Crystal	Space group	System	Method	Remark	Result
ordered Sc$_{0.2}$Ga$_{0.4}$Al$_{0.4}$N	C2/m, #12	-	HSE06 hybrid DFT	-	calculated band gap 3.4 eV
Al2 B1 Ga1 N4	Cm, #8	-	SevenNet-l3i5 (machine-learned potential)	without LO-TO splitting	highest optical phonon frequency at Γ 830 cm⁻¹
Ga1 N2 Y1	P3m1, #156	-	vdW-DF2	doubtful	hole effective mass (harmonic mean over directions) 1.691 m0
Zr6NbN7	R-3m	-1.5% biaxial strain in the (0001) plane	AM05	-	calculated band gap 0.0 eV